Calculated properties

Formula & Space group & System & Theory & Remark & Result \\
\hline
SiO2(101) (α-cristobalite, single SiOH: 4.9 nm⁻²) & - & N atom (in C10H25HfN2O; bonded to 2 C and Hf; one of 2 alike) of the adsorbed product of the step O-Hf(NEtMe)3* + tBuOH → O-Hf(NEtMe)2(OtBu)* + HNEtMe (earlier: Hf(NEtMe)4 binds at O-H and loses NEtMe as HNEtMe), coverage 0.61 per nm² & PBEsol ΔSCF on r²SCAN+rVV10 geometries & not checked against measurements; the product may have lower forms & N 1s core-level shift relative to N bonded to 2 C and one Hf in gas-phase Hf(NEtMe)4 -0.15 eV \\
polar orthorhombic (space group No. 29, Pca2_1) Hf0.5Zr0.5O2 containing W on 6.25% of cation sites and compensating cation-site vacancies on 3.12% of cation sites & - & stress-free, one quasi-random Zr15Hf14W2O64 cell & DFT-LDA & not checked against measurements & VRH bulk modulus 209 GPa; Hill shear modulus, G_H 106 GPa \\
gas-phase reaction [AlH2(OiPr)]2 → 2 AlH2(OiPr) & - & - & a collision-limit estimate on PBE0-D3(BJ) & not checked against measurements & log10 of the upper limit to the high-pressure-limit rate constant (s⁻¹) at 200 °C -7.4; log10 of the upper limit to the high-pressure-limit rate constant (s⁻¹) at 300 °C -2.5; log10 of the upper limit to the high-pressure-limit rate constant (s⁻¹) at 400 °C 0.9 \\
CHCHCCH* fragmentation step giving CHCHC* + CH* on an Rh(111) slab & - & - & harmonic transition-state theory on optB88-vdW//rev-vdW-DF2 & the same calculation in rev-vdW-DF2 missed its lab check on barriers & log10 of the rate constant of the forward reaction in s⁻¹ at 200 °C 0.1; log10 of the rate constant of the forward reaction in s⁻¹ at 300 °C 2.4; log10 of the rate constant of the forward reaction in s⁻¹ at 400 °C 4.0; log₁₀(k_−1/s⁻¹), reverse step, per site with θ = 1 for each reacting adsorbate, T = 300 °C 1.4 \\
5-layer stack of MoS2 in AbA CaC AbA CaC AcA stacking & - & sites lettered from the bottom, anions in capitals & DFT-LDA & not checked against measurements & valence band maximum with respect to the top-surface vacuum level -5.377 eV; E_C − E_vac,top -4.577 eV \\
Cl⁻ + NbCl4(OH2)⁺ ion-pair channel of gas-phase NbCl5(OH2) under electron impact & - & - & PBE0-D3(BJ)//ωB97X-D3(BJ) & not checked against measurements & 0 K thermochemical limit for the reaction 6.80 eV \\
gas-phase encounter complex of HfCl4 and SiH(OSiH3)3 leading to HfHCl3 and SiCl(OSiH3)3 & - & singlet; second reactant: a molecular model of a hydride; surface modeled: silica & r²SCAN-D4//ωB97X-D3(BJ) & not checked against measurements & enthalpy relative to the separated reactants at 298 K -42.0 kJ mol⁻¹ \\
aqueous Si(OSiH3)2(OCH3)-OSiH3 + HF2⁻ reaction (Si–O cleavage, SiO2 cluster model) & - & 3 further explicit waters, etchant at 1 mol/L, associative path & ωB97M-V/SMD//B3LYP-D4 & this method missed its lab check; the change with temperature is unreliable & Gibbs free energy barrier at 80 °C (largest rise from the reactants or any preceding minimum) 67.1 kJ mol⁻¹; log10 of the reaction rate per bond in 1/s from the Eyring equation at 80 °C with 1 M etchant 2.9 \\
molybdenum monocarbide (MoC) & #187 & Ru diffusion via vacancies, on C's site, paired with a vacancy of C & PBEsol on r²SCAN geometries & the same calculation in r2SCAN missed its lab check; may not be converged with the cell's size; an upper bound & Q at fixed vacancy concentration 1.55 eV \\
clean GaAs(111)B-(2×2) surface & - & reaction AsH3(g) → AsH2* + H* (dissociative adsorption) at two atoms of one trimer (bare As and bare As), 1.66 nm² cell & RPBE//r²SCAN+rVV10 & not checked against measurements & E_ads before reaction (negative = bound) 0.12 eV; reaction energy ΔE, separated reactants → product 0.35 eV \\
amorphous 2:1:1 indium-gallium-zinc oxide & - & Ga atom (bonded to 5 O; 2.41 Å from the defect) at interstitial H (charge -1; as a hydroxyl; nearest metals Ga at 2.4 Å, Ga at 2.7 Å, In at 2.7 Å, Ga at 2.8 Å and Ga at 3.1 Å) & HSE06 on r²SCAN geometries & such values missed their lab check; a learned potential made the glass; the structure isn't a minimum in HSE06; it may ionize in a larger cell; metals trap two of the electrons, and in HSE06 such forms are almost never as stable as charge +1 & ⁷¹Ga quadrupolar coupling constant C_Q -6.6 MHz \\
amorphous 1:3:6 indium-gallium-zinc oxide & - & Zn atom (bonded to 4 O; 2.56 Å from the defect) at interstitial H (charge -1; as a hydroxyl; nearest metals Zn at 2.5 Å, Zn at 2.6 Å, In at 2.7 Å, Ga at 3.0 Å and Zn at 3.0 Å) & r²SCAN & such values missed their lab check; a learned potential made the glass; it may ionize in a larger cell; metals trap two of the electrons, and in HSE06 such forms are almost never as stable as charge +1; includes a lasting rearrangement of the glass; the sign means little, as η is near 1 & ⁶⁷Zn quadrupolar coupling constant C_Q 25.9 MHz; η_Q 0.97 \\